PBEsol gives substitutional Si on the As site (SiAs) in SrAsH [P2₁/m, #11] (on 1 of 16 sublattice sites) (remark: doubtful) a net μ_spin per cell of 0.500 μB and a largest single-site spin moment (m_max) of 0.031 μB.
PBEsol gives Mg substituting for Bi in a sheet of BiSb3S3Te3 (1 in 4) (remark: doubtful: the moment doesn't fit the electron count, so bands are partly filled on this k-mesh) a net μ_spin per cell of 0.601 μB and a largest single-site spin moment (m_max) of 0.034 μB.
LDA+SOC predicts that substitutional Ga on the Sn site (GaSn) in rubidium tin chloride (RbSn₂Cl₅) [I4/mcm, #140] (25% Ga doping) has a net μ_spin per cell of 0.999 μB, a largest single-site spin moment (m_max) of 0.358 μB and a maximum absolute local orbital moment of 0.001 μB.
HSEsol gives Se substituting for C in Cr4AuGaC2 [P-6m2] (1 in 8) a net μ_spin per cell of 34.96 μB and a largest single-site spin moment (m_max) of 2.957 μB.
PBEsol gives substitutional O on the N site (ON) in Ga₃AlN₃P [R3m, #160] (on 1 of 12 sublattice sites) (remark: doubtful: the cell isn't fully relaxed) a net μ_spin per cell of 0.029 μB and a largest single-site spin moment (m_max) of 0.003 μB.
PBEsol predicts that substitutional Al on the Li site (AlLi) in trigonal LiNbO₃ (on 1 of 8 sublattice sites) (remark: doubtful: the cell isn't fully relaxed) has a net μ_spin per cell of 0.002 μB and a largest single-site spin moment (m_max) of 0.000 μB.
PBE0-1/3 predicts that substitutional Cr on the Zn site (CrZn) in stannite-type Cu₂ZnSiTe₄ (on 1 of 4 sublattice sites) has a net μ_spin per cell of 4 μB and a largest single-site spin moment (m_max) of 4.038 μB.
r²SCAN gives a neutral Zn vacancy (site 1 of 3) in MgCd4Zn3O8 [P3m1] (48-atom cell) a net μ_spin per cell of 1.995 μB and a largest single-site spin moment (m_max) of 0.635 μB.
r²SCAN predicts that a neutral As vacancy (site 3 of 5) in Al7P2As5 [Cm] (42-atom cell) has a net μ_spin per cell of 1 μB and a largest single-site spin moment (m_max) of 0.074 μB.
HSE06 gives a neutral Al interstitial in PuAl3 [Pm-3m] (32-atom cell) a net μ_spin per cell of 0.000 μB.
mBEEF gives substitutional Sn on the Cu site (SnCu) in CuC₂N₃ [Cmcm, #63] (on 1 of 6 sublattice sites) (remark: doubtful: the moment doesn't fit the electron count, so bands are partly filled on this k-mesh) a net μ_spin per cell of 0.625 μB and a largest single-site spin moment (m_max) of 0.215 μB.
HSE06 gives I substituting for Cl in AmOCl [P4/nmm] (1 in 8) a net μ_spin per cell of 48 μB and a largest single-site spin moment (m_max) of 5.977 μB.
GAM gives a neutral Y interstitial in Y4FeGa12 [Im-3m] (34-atom cell) (remark: doubtful) a net μ_spin per cell of 2.433 μB.
r²SCAN predicts that substitutional Sb on the Ca site (SbCa) in calcium silver tantalum sulfide (CaAgTaS₄) [Cmcm, #63] (on 1 of 4 sublattice sites) has a net μ_spin per cell of 0.999 μB and a largest single-site spin moment (m_max) of 0.249 μB.
PBEsol predicts that substitutional Mg on the In site (MgIn) in InAl₃PAs₃ [Pmm2, #25] (on 1 of 4 sublattice sites) (remark: doubtful) has a net μ_spin per cell of 0.231 μB and a largest single-site spin moment (m_max) of 0.061 μB.
r²SCAN predicts that a neutral Zr monovacancy (VZr) (site 1 of 2) in zirconium tungsten nitride (Zr₃WN₆) [Cmc2₁, #36] (40-site supercell) (remark: doubtful) has a net μ_spin per cell of 4 μB.
HSE06 gives substitutional Fe on the Si site (FeSi) in MgSiO₃ ilmenite (7.14% Fe doping) a net μ_spin per cell of 2 μB and a largest single-site spin moment (m_max) of 2.057 μB.
PBEsol gives substitutional Ni on the Cu site (NiCu) in chalcopyrite CuInSe₂ [I4̄2d, #122] (25% Ni doping) (remark: doubtful: the moment doesn't fit the electron count, so bands are partly filled on this k-mesh) a net μ_spin per cell of 0.833 μB and a largest single-site spin moment (m_max) of 0.524 μB.
r²SCAN predicts that substitutional Bi on the Mg site (BiMg) in wurtzite MgSe [P6₃mc, #186] (on 1 of 24 sublattice sites) has a net μ_spin per cell of 1 μB and a largest single-site spin moment (m_max) of 0.376 μB.
mBJ gives a neutral Si monovacancy (VSi) (site 2 of 2) in Hf₃Si₃N₈ [C2, #5] (28-site supercell) (remark: doubtful: the cell, or its vacuum, may be too small for this result) a net μ_spin per cell of 2 μB and a largest single-site spin moment (m_max) of 0.438 μB.
PBEsol gives a neutral At monovacancy (VAt) in Tl₃OAt [P6₃/mmc, #194] (30-site supercell) (remark: doubtful) a net μ_spin per cell of 0.000 μB and a largest single-site spin moment (m_max) of 0.000 μB.
r²SCAN predicts that Gd substituting for V in tetragonal LaVO4 [I41/amd] (1 in 6) has a net μ_spin per cell of 5 μB and a largest single-site spin moment (m_max) of 6.577 μB.
r2SCAN+rVV10 gives a neutral H interstitial (Hᵢ) in sodium lithium actinium phosphide (NaLi₂AcP₂) [P3̄m1, #164] (54-site supercell) (remark: doubtful: the moment doesn't fit the electron count, so bands are partly filled on this k-mesh) a net μ_spin per cell of 0.751 μB and a largest single-site spin moment (m_max) of 0.183 μB.
r²SCAN gives substitutional Ag on the Zn site (AgZn) in ZnAl₂Se₃Te [P1, #1] (on 1 of 5 sublattice sites) a net μ_spin per cell of 1 μB and a largest single-site spin moment (m_max) of 0.247 μB.